DFT results

Task: estimate the PET-OMAD-S (machine-learned potential) result for tetragonal BeHg3S4 in No. 121 (biaxial ε_∥ = +1%, (001) plane) (remark: without LO-TO splitting).
Answer: highest zone-center phonon 494 cm-1

Q: What does DFT-r2SCAN give for LaPd2Au in R-3m?
A: The resistivity from phonons at 300 K (in the basal plane) is 15.00 μΩ cm, the resistivity from phonons at 300 K (along c) is 46.52 μΩ cm, the electron-phonon coupling constant λ is 0.390 and the electrons' mean free path at 300 K is 7.642 nm.

Q: What does DFT-HSE06 give for monoclinic ordered CdS0.25Se0.75 in No. 6 (biaxial ε_∥ = -1.6%, (001) plane)?
A: The calculated smallest direct gap is 1.618 eV, the energy relative to the unstrained cell is 3.326 meV/atom and the mean in-plane stress, positive in tension is -1.183 GPa.

Q: What does EAM (force field) give for tetragonal Ta3Pd2 in No. 139 (biaxial ε_∥ = -2%, (001) plane)?
A: The lowest optical phonon at the zone centre (negative if imaginary) is 88.68 cm⁻¹.